First-principles data

compound & space group & system & method & result \\
\hline
Fe4Co3Mn & Im-3m & - & PET-OMat-S (machine-learned potential) & formation enthalpy 0.01 eV atom⁻¹ \\
ordered InAs$_{0.5}$P$_{0.5}$ & P3m1, No. 156 & (0001)-plane biaxial strain: +2% & GGA-PBEsol & ΔE vs. the undeformed cell 8.170 meV per atom; average of the two in-plane principal stresses (tension taken as positive) 2.380 GPa \\